First-principles data

SmAsO4 (I41/amd), at 600 K; r2SCAN; phonon frequency below which 50% of the heat is carried: 66 cm^-1; phonon frequency below which 90% of the heat is carried: 173 cm^-1
Ac2O2Se (P-3m1), for T = 600 K; r2SCAN; phonon frequency below which 50% of the heat is carried: 55 cm^-1; phonon frequency below which 90% of the heat is carried: 108 cm^-1
SrCaZnSbAs (Cmc21), at 600 K; r²SCAN+rVV10; phonon frequency below which 50% of the heat is carried: 41 cm^-1; phonon frequency below which 90% of the heat is carried: 129 cm^-1
Mn2PtS6 (C2/m), for T = 600 K; r²SCAN+rVV10; phonon frequency below which 50% of the heat is carried: 74 cm^-1; phonon frequency below which 90% of the heat is carried: 140 cm^-1
CrP2Se6 (R3), for T = 300 K; r²SCAN+rVV10; phonon frequency below which 50% of the heat is carried: 36 cm^-1; phonon frequency below which 90% of the heat is carried: 92 cm^-1
Li3CeBi2 (P-3m1), at 600 K; r2SCAN; phonon frequency below which 50% of the heat is carried: 39 cm^-1; phonon frequency below which 90% of the heat is carried: 69 cm^-1
Sc3AsTe3 (P21/m), at 600 K; r²SCAN+rVV10; phonon frequency below which 50% of the heat is carried: 45 cm^-1; phonon frequency below which 90% of the heat is carried: 105 cm^-1
chalcopyrite cadmium silicon arsenide (I-42d), for T = 600 K; r2SCAN; phonon frequency below which 50% of the heat is carried: 31 cm^-1; phonon frequency below which 90% of the heat is carried: 95 cm^-1
ordered ZnTe0.5S0.5 (Cm), for T = 600 K; r2SCAN; phonon frequency below which 50% of the heat is carried: 39 cm^-1; phonon frequency below which 90% of the heat is carried: 69 cm^-1
palmierite-type strontium orthophosphate, for T = 300 K; r2SCAN; phonon frequency below which 50% of the heat is carried: 81 cm^-1; phonon frequency below which 90% of the heat is carried: 212 cm^-1
CsTmSiS4 (P212121), at 300 K; r²SCAN+rVV10; phonon frequency below which 50% of the heat is carried: 40 cm^-1; phonon frequency below which 90% of the heat is carried: 127 cm^-1
Mg3Ti2O7 (Cmc21), for T = 300 K; r2SCAN; phonon frequency below which 50% of the heat is carried: 75 cm^-1; phonon frequency below which 90% of the heat is carried: 295 cm^-1
CsCr(CO3)2 (R-3), for T = 300 K; r²SCAN+U; phonon frequency below which 50% of the heat is carried: 76 cm^-1; phonon frequency below which 90% of the heat is carried: 223 cm^-1
Cu(O2)F (C2221), for T = 300 K; r²SCAN+rVV10; phonon frequency below which 50% of the heat is carried: 80 cm^-1; phonon frequency below which 90% of the heat is carried: 182 cm^-1
Ho2Cu(SO4)2(TeO3)2 (P-1), at 300 K; r2SCAN; phonon frequency below which 50% of the heat is carried: 46 cm^-1; phonon frequency below which 90% of the heat is carried: 198 cm^-1
CsNaTiO3 (Cmcm), for T = 300 K; r2SCAN; phonon frequency below which 50% of the heat is carried: 56 cm^-1; phonon frequency below which 90% of the heat is carried: 415 cm^-1
BABF (P-62c), for T = 300 K; r2SCAN; phonon frequency below which 50% of the heat is carried: 67 cm^-1; phonon frequency below which 90% of the heat is carried: 363 cm^-1
wurtzite-stannite copper zinc tin sulfide, for T = 300 K; r2SCAN; phonon frequency below which 50% of the heat is carried: 39 cm^-1; phonon frequency below which 90% of the heat is carried: 73 cm^-1
Cu3TaTe3S (R3m), for T = 300 K; r²SCAN+rVV10; phonon frequency below which 50% of the heat is carried: 34 cm^-1; phonon frequency below which 90% of the heat is carried: 57 cm^-1
ordered Mg0.2Cd0.8Se (I-4), for T = 300 K; r²SCAN+rVV10; phonon frequency below which 50% of the heat is carried: 22 cm^-1; phonon frequency below which 90% of the heat is carried: 47 cm^-1
Na4Ag2AsP (Amm2), for T = 300 K; r2SCAN; phonon frequency below which 50% of the heat is carried: 42 cm^-1; phonon frequency below which 90% of the heat is carried: 121 cm^-1
caesium sulphide (Pnma), for T = 300 K; r²SCAN+rVV10; phonon frequency below which 50% of the heat is carried: 25 cm^-1; phonon frequency below which 90% of the heat is carried: 74 cm^-1
CaPdF6 (R-3), for T = 300 K; r2SCAN; phonon frequency below which 50% of the heat is carried: 36 cm^-1; phonon frequency below which 90% of the heat is carried: 246 cm^-1
Ba4Ir3NbO12 (R-3m), at 300 K; r2SCAN; phonon frequency below which 50% of the heat is carried: 60 cm^-1; phonon frequency below which 90% of the heat is carried: 225 cm^-1